Rh2NiIn3 [P-3m1], (10-10) surface, 11.6 Å film by HSE06 -> calculated VBM–CBM gap 0.00 eV
Pt2 Sr1 Zr1 (110) [P4/mmm], 12.0 Å thick film by PBEsol -> calculated VBM–CBM gap 0.00 eV
AlB2-type TaB2 (10-11), 4.1 Å thick film by HSE06 -> calculated VBM–CBM gap 0.00 eV [measured: bulk TaB2 (P6/mmm): band gap = 0 eV (metallic, no gap)]
Al1 P1 Se2 Te2 [P1] by GW (G₀W₀@PBE) -> calculated VBM–CBM gap 1.54 eV
Ag2 Hf1 Pt12 Zr1 [I4/mmm] by LDA (VWN) -> calculated VBM–CBM gap 0.00 eV
Cu1 Fe1 Pd3 (010) [Cmcm], 8.9 Å thick film by vdW-DF-C09 -> calculated VBM–CBM gap 0.00 eV
Hf1 S6 Zr2 [R-3], free-standing 2D crystal, 1 ML by N12-SX -> calculated VBM–CBM gap 2.15 eV
Pb4Sn4Se2Te3S3 [Pm] by sX-LDA (remark: doubtful: the gap is so narrow that the bands may be crossed or inverted) -> calculated VBM–CBM gap 0.13 eV